Calculated properties

formula, symmetry, case, functional, density of states within about 0.2 eV of the Fermi level [states/eV per atom]
PtPdGeSi, "P2₁/m, No. 11", -, DFT-PBE, 0.263
Ru, -, "(10-10) film, approx. thickness 12 Å, Ni instead of the outermost Ru", DFT-r2SCAN, 1.100